Computed values

* gas-phase dissociative electron attachment e⁻ + RuMeCl3 → RuMeCl2 + Cl⁻: r2SCAN-D4//ωB97X-D3(BJ) (remark: not checked against measurements; a ground state's spin is unsure) thermochemical onset at 0 K -0.80 eV
* electron-impact ion-pair formation from gas-phase ICl$_{2}$ giving ICl⁺ and Cl⁻: PBE0-D3(BJ)//ωB97X-D3(BJ) (remark: not checked against measurements) thermochemical onset at 0 K 7.47 eV
* gas-phase dissociative ionization e⁻ + Ni(OMe) → Ni⁺ + OCH3 + 2 e⁻: B2GP-PLYP-D3(BJ)//ωB97X-D3(BJ) (remark: not checked against measurements; the double hybrid and the other functionals disagree; spin-contaminated; an electronic state is unsure) thermochemical onset at 0 K 9.62 eV
* the gas-phase dissociative electron attachment e⁻ + SiHMe2 → SiMe2 + H⁻: B2GP-PLYP-D3(BJ)//ωB97X-D3(BJ) (remark: not checked against measurements) thermochemical onset at 0 K 2.30 eV
* gas-phase negative ion formation via e⁻ + RuHF → RuH⁻ + F: B2GP-PLYP-D3(BJ)//ωB97X-D3(BJ) (remark: not checked against measurements; a ground state's spin is unsure) thermochemical onset at 0 K 3.86 eV
* gas-phase EI fragmentation SF$_{5}$ + e⁻ → [SF$_{4}$]⁺ + F + 2e⁻: PBE0-D3(BJ)//ωB97X-D3(BJ) (remark: not checked against measurements) thermochemical onset at 0 K 13.32 eV
* the gas-phase dissociative electron attachment e⁻ + ScH(NHMe)2 → Sc(NHMe)2⁻ + H: r2SCAN-D4//ωB97X-D3(BJ) (remark: not checked against measurements) thermochemical onset at 0 K 2.59 eV
* gas-phase dissociative ionization e⁻ + C2F5CH=CH2 → CF3CF2CHCH⁺ (rearranged) + H + 2 e⁻, parent molecule: 3,3,4,4,4-pentafluoro-1-butene: r2SCAN-D4//ωB97X-D3(BJ) thermochemical onset at 0 K 13.00 eV